1. ordered Hf0.5Zr0.5O2 (Pc, no. 7), vacancy-vacancy pair (v_O–v_O), polar orthorhombic phase, Hf and Zr in alternate (001) planes, charge +1, spin 1/2, on the O site with 1 Hf and 2 Zr at a mean 2.11 Å and the O site with 2 Hf and 2 Zr at a mean 2.19 Å, about C1 symmetry, nucleus: Zr with 6 O at 2.10 to 2.21 Å, with the most spin: r²SCAN on HSE06 geometries (remark: the isotropic part lacks core polarization; in a test radical the isotropic part was over 25% off the all-electron value) anisotropic component (A∥ − A_iso)/2 of the ⁹¹Zr hyperfine tensor -13.9 MHz
2. monoclinic ZrO2 (P21/c), La on Zr's site, charge +1, spin 1, about C1 symmetry, nucleus: Zr with 7 O at 2.01 to 2.35 Å, 2.13 Å from the atom with the most spin: r²SCAN on HSE06 geometries (remark: a lower, rearranged state exists; the isotropic part lacks core polarization; in a test radical the isotropic part was over 25% off the all-electron value) anisotropic component (A∥ − A_iso)/2 of the ⁹¹Zr hyperfine tensor -0.67 MHz